Calculated properties

- Ba₄Sn₂Bi₅ in P2/m: r2SCAN, from the optical spectrum plasma frequency of the Drude term 3.47 eV